Calculated properties

rhombohedral CaMn2SnO6 in #146 by r²SCAN+U -> C11 287 GPa, C12 138 GPa, C13 87.8 GPa, C33 184 GPa, C44 60.8 GPa, C14 7.9 GPa
C5H8BrIN2OS in P-1 by r²SCAN+rVV10 -> E_f -0.26 eV/atom
VMo3Se8 in P-6m2 by r²SCAN+rVV10 -> total magnetic moment per atom 0.08 μB/atom
monoclinic RhSeF in #12 by r²SCAN+rVV10 -> C11 52.2 GPa, C12 28.4 GPa, C13 48.5 GPa, C22 162 GPa, C23 52.8 GPa, C33 84.7 GPa
orthorhombic BaAl2Sn2 in #62 by DFT (r2SCAN) -> dNN(Al–Sn) 2.70 Å, dNN(Ba–Sn) 3.55 Å
triclinic Li2SrHfCl8 in #2 by r²SCAN+SOC -> energy separation of the spin-split valence bands 0.00 meV, valence-band spin-splitting strength αv 0.00 eV Å, conduction-electron spin splitting 0.00 meV, spin-splitting parameter α of the conduction band 0.00 eV Å
La2CuAs3O in Pnma by DFT (r2SCAN) -> La 5d electron count per atom (filled states) 1.7, band center ε_5d − EF of occupied La states -3.33 eV, La 4f electron count per atom (filled states) 0.2, band center ε_4f − EF of occupied La states -2.70 eV, Cu 3d electron count per atom (filled states) 9.7, band center ε_3d − EF of occupied Cu states -2.89 eV
tetragonal CaAu3Ge in #129 by DFT (r2SCAN) -> spectral width of the indefinite-permittivity range 0.00 eV, mean ε2 over 800–2500 nm (interband only, no Drude term) 35
tetragonal SrAgSi in #119 by DFT (r2SCAN) -> ε2^inter(3 eV) 6.9, ε2^inter(5 eV) 4.9
trigonal CsYSnCl6 in #149 by r²SCAN+rVV10 -> theoretical Eg (direct) 4.19 eV, theoretical band gap including spin-orbit coupling 3.98 eV
Ca2Ir3Ge4 in Cmce by DFT (r2SCAN) -> unscreened Drude plasma frequency ħω_p 3.08 eV, lowest unscreened intraband plasma energy over electric-field directions 2.25 eV, lowest bulk plasmon energy 17.65 eV, solar absorptance αs (opaque) 44 %, daylight transmittance of a 10 nm film 29 %, spectral width of the indefinite-permittivity range 0.00 eV
tetragonal La10Al5Br4 in #140 by r²SCAN+rVV10 -> abs. cross section per particle volume (small sphere in water, 400–700 nm) 23 μm²/μm³, abs. cross section per particle volume (small sphere in water, 700–1350 nm) 6.1 μm²/μm³